Relaxed structures from a DFT study of an ordered monolayer of the carboxylic acid C3H6O2 (R-COOH → RCOO* + ½ H2, R = ethyl) on bare W(110)

They can include metastable forms, forms that only their symmetry keeps from distorting, and reference structures, such as a clean host or a free molecule. Many lattices were held, and may come from another functional. Learned potentials proposed many of the starting structures, and made any amorphous part.

A slab (3 C, 5 H, 2 O and 12 W atoms), relaxed in rev-vdW-DF2 with the first 6 atoms held:
22
Lattice="0.9126 5.1624 0 -3.6504 2.5812 0 0 0 30" pbc="T T F"
W -1.825 1.291 1
W -2.738 3.872 1
W 0 3.872 1
W 0 0 3.235
W -0.913 2.581 3.235
W -1.825 5.162 3.235
W -1.825 1.292 5.505
W -2.75 3.863 5.481
W 0.011 3.884 5.471
W -1.812 5.15 7.614
W -0.969 2.613 7.658
W 0.879 5.129 7.827
O -0.687 1.366 9.407
O -2.114 6.306 9.391
C -1.921 1.95 9.671
H -0.837 4.367 10.693
C -2.029 2.586 11.04
H -3.002 3.098 11.086
H 0.074 3.03 11.419
C -0.901 3.538 11.413
H -2.076 1.743 11.759
H -1.082 3.96 12.414

A slab (3 C, 5 H, 2 O and 16 W atoms), relaxed in rev-vdW-DF2 with the first 8 atoms held:
26
Lattice="-5.4756 0 0 -0.9126 -5.1624 0 0 0 30" pbc="T T F"
W -5.476 -3.872 1
W -2.738 -3.872 1
W -3.65 -1.291 1
W -0.913 -1.291 1
W -4.563 -2.581 3.235
W -1.825 -2.581 3.235
W -2.738 0 3.235
W 0 0 3.235
W -5.484 -3.892 5.475
W -2.726 -3.86 5.492
W -3.648 -1.295 5.502
W -0.91 -1.303 5.499
W -2.654 -0.007 7.632
W -0.9 -5.093 7.714
W -4.646 -2.556 7.678
W -1.837 -2.609 7.736
O -3.959 -0.172 9.308
O -3.3 -2.435 9.366
C -4.309 -1.502 9.619
H -0.81 -3.28 10.691
C -4.949 -1.589 10.984
H -0.279 -0.834 11.005
H -4.69 -3.72 11.339
C -5.483 -2.959 11.376
H -4.179 -1.253 11.708
H -5.894 -2.926 12.396

A slab (3 C, 5 H, 2 O and 16 W atoms), relaxed in rev-vdW-DF2 with the first 8 atoms held:
26
Lattice="-5.4756 0 0 -0.9126 -5.1624 0 0 0 30" pbc="T T F"
W -5.476 -3.872 1
W -2.738 -3.872 1
W -3.65 -1.291 1
W -0.913 -1.291 1
W -4.563 -2.581 3.235
W -1.825 -2.581 3.235
W -2.738 0 3.235
W 0 0 3.235
W -5.478 -3.858 5.481
W -2.757 -3.88 5.463
W -3.649 -1.297 5.512
W -0.912 -1.286 5.505
W -6.321 -5.127 7.671
W -3.61 -5.114 7.693
W -4.569 -2.582 7.7
W -1.86 -2.62 7.7
O -2.112 -1.206 9.346
O -5.224 -1.293 9.352
C -0.963 -1.965 9.624
H -2.5 -4.109 10.685
H -5.586 -3.313 11.014
C -0.954 -2.602 10.994
C -2.258 -3.291 11.382
H -3.098 -2.579 11.37
H -0.713 -1.796 11.716
H -2.176 -3.714 12.395
